At the DFT (r2SCAN) level, Ba2Cu3NiP8 (space group P-4m2) shows a computed band gap of 0.00 eV.